DFT results

With r²SCAN, we obtain for In4As3PS4 [Cm] a volume of 22 Å^3/atom.